First-principles data

Crystal  Symmetry  Theory  Result
C10H8N2S  P-1  r2SCAN + SOC  SOC-induced valence-band spin splitting 0.00 meV; valence-band spin-splitting constant 0.00 eV Å; conduction-electron spin splitting 0.00 meV; conduction band spin splitting parameter αc 0.00 eV Å
BaMg2IrZn  P4/mmm  DFT-r2SCAN  average volume of barium atoms by Bader partitioning 30.9 Å³; average volume of magnesium atoms by Bader partitioning 10.7 Å³; average volume of iridium atoms by Bader partitioning 51.6 Å³; average volume of zinc atoms by Bader partitioning 23.4 Å³
BaSrBiAt  R3m  r2SCAN+rVV10  electron density-of-states effective mass 1.0 m0; effective DOS Nc (T = 300 K) 2.6e+19 cm⁻³; gap to the next-higher conduction band 1.26 eV; mh* 1.6 m0; hole density-of-states effective mass 2.5 m0; VB effective density of states at room temperature 9.7e+19 cm⁻³
CaMg2MoN4  Pmn21  DFT-r2SCAN  modulus of rigidity 48.5 GPa; elastic modulus 128 GPa; Poisson's ratio ν 0.31; theoretical density 3.58 g/cm^3; incompressibility K 111 GPa; A^U 0.57